Calculated properties

Formula & Symmetry & Case & measured & Functional & Remark & Result \\
\hline
CrBaF4 & I4/mcm & - & - & PBEsol & - & average surface energy of the equilibrium crystal shape 0.40 J m⁻²; fractional area of the dominant set of symmetry-equivalent faces on the Wulff polyhedron 40 %; equilibrium morphology flatness 1.16; elongation of the equilibrium morphology 1; equilibrium crystal shape (ECS) sphericity Ψ 0.89; 5 nm particle formation energy -2.982 eV per atom \\
CuCaP & P63/mmc & - & - & r²SCAN+rVV10 & - & elongation of the equilibrium morphology 1; equilibrium morphology flatness 1.05; average surface energy of the equilibrium crystal shape 1.229 J m⁻²; 5 nm particle formation energy -0.824 eV per atom; equilibrium crystal shape (ECS) sphericity Ψ 0.96 \\
Pd7RhSm8Sb16 & I-4m2 & - & - & r2SCAN & 4f moments left out & magnetization M 0.0 Bohr magnetons per atom \\
zinc-blende aluminum phosphide & F-43m & spin-restricted & AlP (F-43m): formation enthalpy = -39.8 kcal/mol (298 K) & r2SCAN & - & enthalpy of formation -0.7 eV per atom \\
chalcopyrite copper aluminum disulfide(1 0 1) slab & - & - & - & r²SCAN+rVV10 & - & γ_surf 0.8 J m⁻² \\
BiCaO2Cl(1 0 -1) slab & P21/m & - & - & r2SCAN & - & γ_surf 0.4 J m⁻² \\
ZrScO2 & R-3m & spin-restricted & - & r2SCAN & - & enthalpy of formation -2.9 eV per atom \\
OsNd2Si2 & C2/m & - & - & r2SCAN & - & bulk modulus B 90 GPa \\
Sn16PdCa7O32 & Cm & - & - & r2SCAN & - & volume 15 A^3/atom \\
H12O4HfIrF12 & P-1 & - & - & r²SCAN+rVV10 & - & bulk modulus B 16 GPa \\
SrAcCrO4 & I4mm & - & - & r2SCAN & - & calculated energy band gap 2.3 eV \\
AcLa3 & I4/mmm & - & - & r2SCAN & - & magnetization M 0.0 Bohr magnetons per atom \\